DFT results

HISS run on interstitial H in amorphous Al-Sn-Zn oxide (Al:Sn:Zn = 1:2:4), mean over sites (remark: a learned potential made the glass; not checked against measurements; some of its traps are shallow in r2SCAN, and may ionise in a larger cell) finished: relative energy of OH beside two trapped electrons with respect to the hydride (q = -1) = -0.67 eV